According to r²SCAN, cubic AlAs (F-43m) (fully relaxed (111)[1-10] shear deformation) has a length of the most stretched Al–As bond at 38.5% shear strain of 2.551 angstrom.